Simulation summary

Compound; Theory; Result
Σ33 (118)[1-10] CSL symmetric tilt grain boundary in Al (fcc); DFT-r2SCAN; largest cavity radius, center to nearest nucleus 2.42 Å
Σ37 (610)[001] symmetric tilt grain boundary in rock-salt TiN; DFT-r2SCAN; largest cavity radius, center to nearest nucleus 2.99 Å
(530)[001] symmetric tilt CSL boundary (Σ = 17) in diamond-lattice Si; DFT-r2SCAN; largest cavity radius, center to nearest nucleus 2.50 Å
asymmetric 43.1° grain boundary (3 -15 5)/(13 -9 3) (Σ37) in fcc Cu; DFT-r2SCAN; radius of the largest sphere containing no nuclei 2.08 Å